When Ga$_{2}$ZrI$_{6}$ in R$\bar{3}$ is calculated with r2SCAN+D4, the heat of formation is -0.76 eV atom⁻¹.
When Ce4Sn3O4 in Amm2 is calculated with r2SCAN, the heat of formation is -2.47 eV atom⁻¹.
We ran r2SCAN on Sc3GeSe2 in Immm and found that its heat of formation is -1.60 eV atom⁻¹.
We ran r2SCAN on LiPdPt6 in Fm-3m and found that its heat of formation is -0.27 eV atom⁻¹.
When CuCdGaTe3 in Cm is calculated with r2SCAN+rVV10, the heat of formation is -0.36 eV atom⁻¹.
We ran r2SCAN+D4 on Zr5Se8 in Cm and found that its heat of formation is -1.52 eV atom⁻¹.
When Cd6FeO8 in I4/mmm is calculated with r2SCAN, the heat of formation is -1.26 eV atom⁻¹.
We ran r2SCAN on Cr$_{2}$Ir in Fd$\bar{3}$m and found that its heat of formation is 0.05 eV atom⁻¹.